With PET-OMAD-S (machine-learned potential), we obtain for TeSe3 in No. 65 a volume of 23.8 Å³ per atom.

Calculations on the neutral vacancy (site 1 of 3) in open-framework silicon (Si24) (pure-element reservoirs, 36-atom supercell) with PW91 (remark: doubtful: it includes the strain energy of another functional's geometry) yield a formation energy of 3.44 eV.